Calculated properties

With PBEsol on r2SCAN geometries, we obtain for a Pt atom occupying a Si lattice site in NiSi (nickel monosilicide) [Pnma] (remark: not checked against measurements; may not be converged with the cell's size) an E_sol(Pt), μ_Pt = E_bulk(Pt), μ_Si = E_bulk(Si) of 1.51 eV. With r2SCAN with HSE06 band edges, we obtain for Ru on Nb's site in ferroelectric LiNbO3 [R3c] (in the growth that favours it most, with chemical potentials relative to the elements of -1.39 eV for Ru and -7.72 eV for Nb) (remark: not checked against measurements) a formation energy (charge +3, Fermi level at VBM) of -3.84 eV, a formation energy (charge +2, Fermi level at VBM) of -2.59 eV, a formation energy (charge +1, Fermi level at VBM) of -1.12 eV, a formation energy (charge 0, Fermi level at VBM) of 0.61 eV, a formation energy (charge -1, Fermi level at VBM) of 3.80 eV and a formation energy (charge -2, Fermi level at VBM) of 7.33 eV. With RPBE//rev-vdW-DF2, we obtain for Mo(N(CH3)2)3 adsorbed on Mo/N-terminated β-Mo2N(001) (remark: the same calculation in rev-vdW-DF2 missed its lab check) a ΔE_form (ref. Mo(s), CH4(g), NH3(g), H2(g)) of 6.54 eV. With HSE06 (partly with r2SCAN force constants), we obtain for monoclinic ZrO2 [P21/c] (remark: the longest shear waves are probably too slow) a directionally averaged slow transverse sound velocity of 3.72 km/s and a directionally averaged fast transverse sound velocity of 4.47 km/s. With LC-ωPBE-D3(BJ)/SMD//B3LYP-D4, we obtain for the aqueous cleavage of the Si-N bond of Si(CH3)(NH2)2-NHSiH3 (a cluster model of SiCN) by HF (3 further explicit waters, etchant at 1 mol/L, associative path) (remark: this method missed its lab check; probably overstates the barrier, as another protonated group would leave first; ωB97M-V's Si-N barriers are far below those from measured etch rates) a ΔG‡ at 25 °C (maximum rise in G from the reactants or any prior on- or off-path minimum) of 61.6 kJ mol⁻¹ and a decadic logarithm of the Eyring–Polanyi rate per bond in s⁻¹ at 25 °C with etchant at 1 mol dm⁻³ of 2.0. With r2SCAN with semicore states, we obtain for an O atom (bonded to 3 Ga at 1.82 to 1.97 Å) (the higher in coupling of 2 such) in amorphous Ga-Zn oxide (Ga:Zn = 5:1) (defect-free, quenched sample 1) (remark: such values missed their lab check; a learned potential made the glass) a C_Q(¹⁷O) of 6.42 MHz. With PBEsol on r2SCAN+rVV10 geometries, we obtain for a 180° domain wall on (21-30) in wurtzite-type AlN containing a N vacancy (an IDB* with a kink every 2½ cells, whose step moves those kinks, charge +1, one defect per 82 Å² of wall) (remark: not checked against measurements; uncorrected for its images' field, which can attract the wall) a ΔE‡ of the domain-wall step through the defect, easier direction of 0.549 eV, a harder-direction activation barrier for a domain-wall step across the defect of 0.550 eV, a highest overall energy barrier for domain-wall motion past the defect in the easier direction of 1.150 eV and an E_a for domain-wall motion past the defect (overall, hard direction) of 1.176 eV. With r²SCAN, we obtain for an interstitial O2 molecule in 1:2:1 amorphous In-Ga-Zn oxide (ratio In:Ga:Zn) (charge -1, as a superoxide ion, with O bonded to Ga at 2.14 Å, In at 2.39 Å, and O bonded to Ga at 2.23 Å) (remark: a learned potential made the glass) an interatomic distance in the O–O bond of 1.314 angstrom, a highest harmonic frequency from a partial Hessian of the defect atoms only of 1212 cm^-1 and an avg. Bader charge per atom of that O of -0.39 e. Calculations on a surface Si atom (bonded to 3 Co and Si, and to W of the adsorbate; level with the adsorbate-free surface's top heavy atom; one of 2 alike) beside reacted W(CO)6 (split into C5O5W (on Co and Si) and CO (on Co)) on pristine CoSi2(111) terminated by a complete Si–Co–Si triple layer (coverage 0.91 per nm²) with r2SCAN on r2SCAN+rVV10 geometries (remark: other products may be lower) yield a ground-state QTAIM charge of Si of 0.45 e, a Bader charge of Si with the core hole (hole charge included) of -0.37 e and an initial-state Si 2p3/2 CLS range over like atoms (max − min) of 0.20 eV. Calculations on the reaction CH3CHOH* → CH2CHOH* + H* on Mo(110) with harmonic transition-state theory on rev-vdW-DF2 (remark: this method missed its lab check on barriers) yield a log10(k_1/s⁻¹), forward step, T = 200 °C of 10.2, a log10(k_1/s⁻¹), forward step, T = 300 °C of 10.7, a log10(k_1/s⁻¹), forward step, T = 400 °C of 11.0 and a log10 of the site-normalized backward rate constant in s⁻¹ at unit coverages, 300 °C of 5.0. With scalar-relativistic r2SCAN, we obtain for a free silver atom (lowest spin-unrestricted state found) a net number of unpaired spins of 1 and a highest occupied orbital energy of -4.94 eV. With HSE, we obtain for the N dopant at the O site of amorphous In-Ga-O with cation ratio In:Ga = 1:1 (at an O site originally bonded to Ga at 1.84 Å, Ga at 1.86 Å, In at 2.08 Å) (remark: a learned potential made the glass; not checked against measurements, and a related check on crystals missed; a single hole may be bound too weakly; one site in one model) an effective two-electron correlation energy (U_eff) of -0.03 eV. With HSE06 on r2SCAN geometries, we obtain for an In atom (bonded to 6 O at 2.07 to 2.35 Å) in amorphous phase of In-Ga-Zn-O with 4:1:1 cation stoichiometry (defect-free, quenched sample 4) (remark: such values missed their lab check, which had only other elements; a learned potential made the glass; the sign means little, as η is near 1) a ¹¹⁵In NMR quadrupolar coupling parameter C_Q of 251 MHz. With DD-PBE0 on HSE06 geometries, we obtain for a Fe atom occupying a Si lattice site in 4H-carborundum (4H polytype, charge 0, spin 2, on the hexagonal site of Si, about Cs symmetry, nucleus: Si with 4 C at 1.88 to 1.90 Å, 3.07 Å from the atom with the most spin, mean of 2 alike) (remark: the isotropic part lacks core polarization) a ²⁹Si a_iso of -7.83 MHz and an anisotropic ²⁹Si hyperfine constant b (A∥ = a + 2b) of -0.46 MHz. Calculations on interstitial Rh in monoclinic HfO2 [P21/c] (charge +3, atom: Hf with 7 O at 2.03 to 2.29 Å and 1 Rh at 2.59 Å, 2.6 Å from the defect) with HSE06 ΔSCF on r2SCAN geometries (remark: such values missed their lab check, which had only other elements; the frozen core may make Hf's shifts 10 to 20% too large) yield a Hf 4f XPS chemical shift relative to the defect-free host of 0.55 eV. With ωB97M-V without VV10//ωB97X-D3(BJ), we obtain for gaseous Ru(EtCp)(CO)2 (name: dicarbonyl(ethylcyclopentadienyl)ruthenium) (remark: not checked against measurements) an isotropic static electronic polarizability of 21.0 Å^3.